Calculations on GeSi7 in P-4m2 (-3% uniaxial strain along [001]) with DFT-PBEsol (remark: doubtful: the gap is so narrow that the bands may be crossed or inverted) yield a calculated direct band gap of 0.177 eV.

With DFT-HSE06, we obtain for KAg3SnSe4 in P-43m a calculated direct band gap of 2.048 eV and a hole eff. mass (directional harmonic avg.) of 0.775 m_0.

Calculations on Ba3Sc4O9 in R-3 (+3% (11-20) biaxial strain) with DD-r2SCANH yield a calculated direct band gap of 5.934 eV.

Calculations on chalcopyrite ZnSiN2 (+1% (110) biaxial strain) with DFT-r2SCAN yield a calculated direct band gap of 3.814 eV.

Calculations on W4Se5Te3 in P3m1 ([1-100] axis strained uniaxially by +1%) with DFT-r2SCAN yield a calculated direct band gap of 0.519 eV.

Calculations on AlBN2 in Pm (+0.75% biaxial strain in the (100) plane) with DFT (LDA) yield a calculated direct band gap of 3.129 eV.

Calculations on AlB2N3 in P-4m2 with DFT-HSE06 yield a calculated direct band gap of 4.710 eV.

Calculations on CdHgZn3Se5 in Imm2 with DD-RSH-CAM yield a calculated direct band gap of 1.811 eV.

Calculations on RbYRuH6 in F-43m with DFT-HSE06 yield a calculated direct band gap of 3.546 eV.

With HSE06+D3(BJ), we obtain for Na2PtI6 in R-3 ([11-20] axis strained by +3%, remaining dimensions unchanged) a calculated direct band gap of 2.011 eV, an E(ε) − E(0) of 2.937 meV per atom and a longitudinal stress in uniaxial tension (+) or compression (−) of 0.925 GPa.

Calculations on ZnBiS2Cl in C2/m with DFT-r2SCAN yield a calculated direct band gap of 2.685 eV.

Calculations on cubic GaSb (external pressure of 4 GPa) with DFT-PBEsol yield a calculated direct band gap of 0.492 eV. Experimentally, GaSb (zinc blende, F-43m) at ambient pressure has a band gap of 0.73 eV (300 K, direct).

With DFT-PBEsol, we obtain for MgZn4Se2Te3 in I-4m2 ([001] axis strained by +2.4%, remaining dimensions unchanged) a calculated direct band gap of 1.015 eV.

With PBEsol+SOC, we obtain for KFeO3 in R3 a calculated direct band gap of 0.726 eV.

Calculations on Ca3Sr3As4P2 in P-62m (using the Ba3Sr3As4P2 cell parameters) with HISS yield a calculated direct band gap of 1.507 eV.

Calculations on Pb3HgSe2Te2 in R-3m with DFT-HSE06 yield a calculated direct band gap of 1.058 eV.

Calculations on Ag2MgI4 in P-42m with DFT-HSE06 yield a calculated direct band gap of 3.403 eV.

Calculations on Cu2SnTe3 in Imm2 (external pressure of 4.5 GPa) with DFT-HSE06 (remark: doubtful) yield a calculated direct band gap of 0.466 eV.

With DFT-PBEsol, we obtain for Cd4Se3Te in P3m1 (remark: doubtful: the gap is so narrow that the bands may be crossed or inverted) a calculated direct band gap of 0.051 eV.

With GW (G0W0@r2SCAN), we obtain for Ag2ZnO2 in Ibam a calculated direct band gap of 1.776 eV.

With DFT-HSE06, we obtain for Na3AuTe2 in R-3c a calculated direct band gap of 3.104 eV and a hole eff. mass (directional harmonic avg.) of 0.787 m_0.

With DFT-HSE06, we obtain for PoAlGaO4 in I-4m2 a calculated direct band gap of 2.138 eV.

With DFT-HSE06, we obtain for Cs2YbCl4 in I4/mmm (+0.75% biaxial strain in the (001) plane) a calculated direct band gap of 2.775 eV, an E(ε) − E(0) of 0.541 meV per atom and an average in-plane stress (σ_xx + σ_yy)/2 (tensile > 0) of 0.299 GPa.

With DFT-HSE06, we obtain for In3AlAs3Sb in Pmm2 (external pressure of 1 GPa) a calculated direct band gap of 0.602 eV.